Compound	Space group	Case	Theory	Remark	Result
GaAs	F-43m	interstitial Zn at the Ga core of the 90° Shockley partial, Burgers vector 1/6⟨112⟩, line along ⟨110⟩, glide plane (111), core structure: glide set, with the double-period reconstruction, one defect per 16.0 Å of line	dielectric-dependent r2SCAN hybrid on r2SCAN geometries	the same calculation in r2SCAN missed its lab check in Si; includes the potential of a charged line, which depends on the cell	binding energy to the dislocation in charge state +2 (positive = attractive) 1.50 eV
Ta	Im-3m, cubic	O interstitial at the 1/2⟨111⟩ screw dislocation, b = 1/2⟨111⟩, ξ ∥ ⟨111⟩, defect repeated periodically every 8.5 Å along the line	DFT-PBEsol	the same calculation in r2SCAN missed its lab check; may be wrong, to judge by measurements	binding energy to the dislocation (positive = attractive) 0.30 eV
Ge	Fd-3m, cubic	F interstitial at the 90° Shockley partial dislocation, Burgers vector 1/6⟨112⟩, line along ⟨110⟩, glide plane (111), core structure: glide set, with the double-period reconstruction, one defect per 16.1 Å of line	HSE06 on r2SCAN geometries	the same calculation in r2SCAN missed its lab check in Si; an electronic state is unsure	defect–dislocation interaction energy, attraction counted as positive, Fermi energy 0.04 eV above the valence band edge 0.83 eV; defect–dislocation interaction energy, attraction counted as positive, Fermi energy 0.61 eV above the valence band edge 0.63 eV
Si	Fd-3m	interstitial H at the perfect screw dislocation, Burgers vector 1/2⟨110⟩, line along ⟨110⟩, core structure: glide set, reconstructed with a double period, one defect per 15.4 Å of line	DFT-r2SCAN	this method missed its lab check	defect–dislocation interaction energy, attraction counted as positive, Fermi energy 0.21 eV above the valence band edge 0.82 eV; defect–dislocation interaction energy, attraction counted as positive, Fermi energy 0.57 eV above the valence band edge 1.04 eV